{"compound": "alpha-aluminum(III) oxide", "system": "Cl_{O}-O_{i} pair, q = +1", "method": "r2SCAN meta-GGA", "remark": "such values missed their lab check", "initial-state O 1s BE shift vs. pristine bulk (one atom, 2.9 Å from defect center) [eV]": 0.43, "initial-state O 1s BE shift vs. pristine bulk (one atom, 3.2 Å from defect center) [eV]": 0.52, "initial-state O 1s BE shift vs. pristine bulk (one atom, 3.5 Å from defect center) [eV]": 0.26, "initial-state O 1s BE shift vs. pristine bulk (one atom, 3.8 Å from defect center) [eV]": 0.01, "initial-state O 1s BE shift vs. pristine bulk (one atom, 5.3 Å from defect center) [eV]": 0.61}